DFT results

## clean MgO(100) surface, surface Mg atom (bonded to 5 O, and to O of the adsorbate; 0.1 Å above the adsorbate-free surface's top heavy atom) beside intact adsorbed MeOH, 0.71 nm⁻² coverage
r²SCAN+rVV10 results
d_min(Mg–O): 2.06 Å
length of the longest magnesium–oxygen bond: 2.20 Å
magnesium–oxygen bond distance to the adsorbate: 2.18 Å